Simulation summary

## hafnon (hafnium silicate), Ir_Si
DFT-HSE06 results
remark: spin-orbit coupling matters here, and is left out; less sure for a partly filled d or f shell; the host's gap may be too narrow
trap level Et − Ev (2+/+): 1.38 eV
trap depth Ec − Et (2+/+): 5.87 eV
trap level Et − Ev (+/0): 2.21 eV
trap depth Ec − Et (+/0): 5.04 eV
trap level Et − Ev (0/−): 3.85 eV
trap depth Ec − Et (0/−): 3.40 eV

## Cu3Sn [Pmmn], D0a structure, axes b < c < a, in shear on (010) along [001], other stresses relaxed
DFT-r2SCAN results
strain energy at 1.4% shear strain: 0.5 meV atom⁻¹
strain energy at 3.5% shear strain: 3.0 meV atom⁻¹
strain energy at 7% shear strain: 11.4 meV atom⁻¹
strain energy at 8.8% shear strain: 17.2 meV atom⁻¹
strain energy at 10.5% shear strain: 24.1 meV atom⁻¹
strain energy at 12.2% shear strain: 31.4 meV atom⁻¹

## BCl3 adsorbate on a bare α-Al2O3(1-102) slab, intact molecule, surface coverage 0.82 nm^-2
RPBE-D3//r2SCAN+rVV10 results
remark: not checked against measurements
adsorbate binding energy Eb (more negative = stronger binding): -2.31 eV

## Ge interstitial in a-Ru46W28N26, relaxation started from the biggest holes in the network, averaged over sites
PBEsol on r2SCAN geometries results
remark: not checked against measurements; a learned potential made the glass; an estimate, as the glass settled further at some sites
solution energy referenced to bulk Ge: -0.22 eV

## non-crystalline Al2O3 layer over a non-crystalline InGaZnO4 underlayer, O atom (bonded to 1 Al at 1.79 Å, 1 Ga at 1.80 Å and 1 In at 2.23 Å; 2.4 Å from the defect's centre; 0.4 Å into the amorphous InGaZnO4 from the interface) at an O vacancy (charge +2; 0.2 Å into the amorphous InGaZnO4 from the interface) in a stack
r2SCAN ΔSCF on HSE06 geometries results
remark: atoms' shifts narrowly missed their lab check; one small model of the interface; includes a wider rearrangement of the stack; not converged with the cell's size
O 1s binding energy shift relative to the average inside the defect-free amorphous InGaZnO4: 0.87 eV

## monoclinic HfO2 [P21/c], S on O's site next to a vacancy of O, charge +1, spin 1/2, on the O site with 3 Hf at a mean 2.08 Å and the O site with 3 Hf at a mean 2.08 Å, about C1 symmetry, nucleus: Hf with 6 O at 2.03 to 2.24 Å and 1 S at 3.24 Å, 3.43 Å from the atom with the most spin
r2SCAN on HSE06 geometries results
remark: hardly checked against measurements for such a metal; the orbital term is left out, and may be large; the isotropic part lacks core polarization
isotropic hyperfine coupling constant of ¹⁷⁷Hf: 127 MHz
¹⁷⁷Hf anisotropic hyperfine parameter b (A∥ = a + 2b): 8.90 MHz

## wurtzite gallium nitride, H_i–N_i center, total magnetic moment 0 μB for q = +2 and 1 μB for q = +1
DD-r2SCAN results
remark: the pair isn't bound at some charges
trap level Et − Ev (2+/+): 0.17 eV
trap depth Ec − Et (2+/+): 3.52 eV

## amorphous La2Si2O7 network, reaction La-O + H2S → La-SH + H-O of one molecule with one La-O bond, a single bond of length 2.41 Å selected for low TS energy, target La bound to 7 O, departing O bound to 1 Si plus 2 La at 97° and 121° from the bond
r2SCAN on r2SCAN+rVV10 geometries results
remark: not checked against measurements; a learned potential made the glass; other bonds change too; the search is unsure in glasses with a metal
E(pre-reaction complex) − E(empty glass) − E(free molecule): -0.16 eV

## a-In-Ga-O (cation ratio In:Ga = 1:5), Ga atom (neighbours O at 1.86, 1.86 and 1.87 Å; H at 1.53 Å; nearest metal Ga at 2.94 Å; 1.53 Å from the defect) at an O vacancy holding one H (charge -1; as H on metal; the missing O was bonded to 3 Ga; nearest metals Ga at 1.8 Å, Ga at 1.8 Å, Ga at 2.0 Å, Ga at 3.3 Å and Ga at 3.6 Å)
r2SCAN ΔSCF results
remark: not checked against measurements; a learned potential made the glass; metals trap two of the electrons, and in HSE06 such forms are almost never as stable as charge +1; without the cell's charged background, about 0.2 eV higher per unit of positive charge
ΔBE(Ga 2p) relative to the Ga mean in the defect-free film: -0.49 eV

## vacancy on the Si sublattice near the nitrided SiO2/4H-SiC interface on the polar faces, 5.8 Å into the 4H-SiC from interface 1, the Si face, (0001), of 4H-SiC against nitrided SiO2, at a site bonded to 4 C
TASK results
remark: one site in one model; the defect moves or rebonds away from this site; includes a wider rearrangement of the stack; the same calculation in HSE06 missed its lab check
E(+2/+1) − EV in terms of the 4H-SiC valence band edge: 1.10 eV
E(+1/0) − EV in terms of the 4H-SiC valence band edge: 1.74 eV

## wet-etch step in which HF in water breaks the Ti-O bond of the TiO2 cluster model Ti(OH)F2-OTi(OH)3, 3 additional explicit waters, etchant concentration 1 mol/L, via initial coordination of the entering group to the metal
LC-ωPBE-D3(BJ)/SMD//B3LYP-D4 results
remark: this method missed its lab check; rough, as its top isn't a saddle; the metal has fewer neighbors than in many solids, so may react far more easily than its film; the metal may hold too few waters; ωB97M-V's barriers on metals are below measured ones; forms with a further bridge, which can be much lower, were left out
ΔG‡ at 25 °C (maximum rise in G from the reactants or any prior minimum): 50.1 kJ/mol
lg(k/s⁻¹) per bond from Eyring theory at 25 °C and c(etchant) = 1 mol/L: 4.0

## 4H-SiC [P63mc], Rh on C's site, 4H polytype, quasi-cubic (k) C site, charge -1, Rh relaxed off the site, no free-carrier scattering, 1e20 defects/cm³, averaged over directions
HSE06 (partly with r2SCAN force constants) + T-matrix and Boltzmann transport results
remark: the same calculation in r2SCAN missed its lab check on dopants that give free carriers; the defect's scattering is probably a little low; from a small supercell, whose images affect the defect strongly
phonon thermal conductivity at 200 K: 224 W/(m K)
phonon thermal conductivity at 400 K: 114 W/(m K)
phonon thermal conductivity at 600 K: 81.8 W/(m K)